Calculated properties

| Crystal | Space group | Case | Method | Proportion of states on the magnetic ions at that gap's poorer edge [%] |
|---|---|---|---|---|
| trigonal CaMn2P2 | P-3m1 | double counting: following, kelvin: 600 | PBEsol+DMFT at 600 K | 30 |
| orthorhombic BaMnS2 | Cmcm | - | PBEsol+DMFT at 600 K | 0.0 |
| LiMnTiI6 | R3 | - | PBEsol+DMFT at 600 K | 85 |
| Sr5Mn5O13 | P4/m | double counting: following, kelvin: 600 | PBEsol+DMFT at 600 K | 52 |